{"compound": "(101) face of α-cristobalite (SiO2) bearing 4.9 single silanols (≡Si–OH) per square nanometre", "system": "reaction O-AlCl2* + OH → O-AlCl(OH)* + Cl (ligand's substitution by a radical; following O-H* + AlCl3 → O-AlCl2* + HCl; the grafted Al is bonded to one O and one OH of the surface), slab area 1.63 nm² per cell", "method": "r2SCAN+rVV10", "slab HOMO energy vs. vacuum before reaction [eV]": -8.35, "slab ε_LUMO referenced to the vacuum level (before reaction) [eV]": -1.95, "change in outward dipole moment per cell from the initial surface to the transition state [e Å]": 0.38}